Computed values

[PBEsol] Si(100)-(2×1)-H phase with all dimers doubly occupied as H–Si–Si–H, band of the O-C stretch of CH3 bonded to O (mixed with the skeletal bend at Si bonded to C, two O and Si; 3 modes per cell) at the reacting site after the step Si-H* + Si(nPr)(OMe)3 → Si-Si(nPr)(OMe)2* + MeOH, cell covering 1.2 square nanometres (remark: the product may have lower forms): mean length of the stretching bonds = 1.418 Å
[r²SCAN+rVV10] amorphous SiO2 with 4.1 OH per nm², band of the Si-O stretch of OH bonded to Si (mixed with the Si-O stretch of O bonded to Hf and Si; motion of the slab's own bonds; 2 modes per cell) at the reacting site after the step O-H* + O-Hf(C5H5)(NMe2)2* → (O)2Hf(C5H5)(NMe2)* + HNMe2 (earlier: HfCp(NMe2)3 binds at O-H and loses NMe2 as HNMe2), 1.5 nm² cell (remark: one small patch, and a learned potential made the glass; the product may have lower forms): mean length of the stretching bonds = 1.608 Å, Cartesian force constant between the bond's two atoms (along the bond) = 29.5 eV/Å², share of the named motion in the band = 59 %
[r²SCAN+rVV10] (0001)-oriented α-Al2O3 with a hydroxylated surface (15.3 bridging OH sites/nm²), band of the O-H stretch of OH bonded to two Al (the lower in wavenumber of 2 such; one mode per cell) at the reacting site before the step O-H* + SiMe2(NMe2)2 → O-SiMe2(NMe2)* + HNMe2, cell covering 1.4 square nanometres: mean length of the stretching bonds = 0.961 Å, Cartesian force constant between the bond's two atoms (along the bond) = 49.2 eV/Å²
[r²SCAN+rVV10] (0001) face of beta-Si3N4 carrying 6.0 NH2 sites and 6.0 NH sites per nm², band of the O-C stretch of CH3 bonded to O (3 modes per cell) at the reacting site after the step N-H* + Hf(OMe)4 → N-Hf(OMe)3* + MeOH, cell covering 1.5 square nanometres (remark: the product may have lower forms): mean length of the stretching bonds = 1.395 Å, Cartesian force constant between the bond's two atoms (along the bond) = 22.8 eV/Å², share of the named motion in the band = 67 %
[PBEsol] amorphous HfO2 surface model (OH coverage = 6.7 nm⁻²), band of the O-H stretch of hydrogen-bonded OH bonded to two Hf (the lower in wavenumber of 2 such; one mode per cell), cell covering 1.2 square nanometres (remark: one small patch, and a learned potential made the glass): mean length of the stretching bonds = 1.052 Å